{"formula": "TiLi2Cl6", "sg": "R-3, no. 148", "case": "lattice fixed to that of Li2HfCl6", "xc": "SG4", "theoretical direct band gap [eV]": 2.269}
{"formula": "beta1-Ni3Si", "xc": "SCAN", "average volume per atom [Å³/atom]": 10.3}
{"formula": "LaSeF", "sg": "P63mc, no. 186", "xc": "rMGGAC", "m_e* [m0]": 1.52}
{"formula": "GaSb-I", "xc": "HSE06", "theoretical electronic band gap [eV]": 0.77, "experimental value": "band gap 0.7 eV (ZnS type, 298 K)"}
{"formula": "CaAu2GeS4", "sg": "I222", "xc": "PBEsol+D3(BJ)", "hole effective mass (harmonic mean over directions) [m0]": 0.572}
{"formula": "NiIrMnTa", "sg": "Pmmm, no. 47", "xc": "PBEsol+DMFT", "maximum dynamically screened moment of a d shell in the paramagnetic state [μ_B]": 2.292, "maximum equal-time d-shell moment [μ_B]": 2.841}
{"formula": "PbSi5", "sg": "C2/m, no. 12", "xc": "LMBJ", "hole effective mass (harmonic mean over directions) [m0]": 0.188}
{"formula": "Ga2ZnO4 spinel", "case": "uniaxial ε_[110] = +3%, ε_⊥ = 0", "xc": "B1WC", "theoretical direct band gap [eV]": 3.935}
{"formula": "Au2Ca2AsP", "sg": "P3m1, no. 156", "case": "strained +3.6% in shear between [0001] and [11-20]", "xc": "HSE06", "remark": "doubtful", "theoretical electronic band gap [eV]": 0.00}
{"formula": "Zn4CdSTe4", "sg": "I-4, no. 82", "xc": "PBEsol", "ΔH_f [eV atom⁻¹]": -0.45}
{"formula": "SnNi2MnSc2", "sg": "P-3m1, no. 164", "xc": "r2SCAN", "min. optical phonon freq. at Γ (imag. as negative) [cm⁻¹]": 100.4}
{"formula": "Al2Ga2P2AsSb", "sg": "Pmm2", "xc": "PBEsol", "remark": "doubtful", "static ε_r": 13.4}
{"formula": "AlScF6", "sg": "Fm-3m, no. 225", "xc": "PBEsol", "Poisson's ratio ν_H in the Hill approximation": 0.286, "longitudinal wave speed c_L in a polycrystal [km s⁻¹]": 8.131, "polycrystalline transverse sound velocity [km s⁻¹]": 4.450, "elastic-constant Debye temperature T_D [K]": 614.6}
{"formula": "TiNbC2", "sg": "Pmmn, no. 59", "case": "lattice fixed to that of ZrTiC2", "xc": "r2SCAN", "intrinsic resistivity at 300 K [μΩ cm]": 36.9}
{"formula": "CsAuF6", "sg": "R-3m", "xc": "LDA", "remark": "doubtful: it includes the strain energy of another functional's geometry", "ΔH_f [eV atom⁻¹]": -1.70}
{"formula": "ThLi2Rb2O4", "sg": "C2/m, no. 12", "case": "+2.25% biaxial strain in (010), no Poisson relaxation", "xc": "r2SCAN+D3(BJ)-ATM", "static ε_r": 13.5}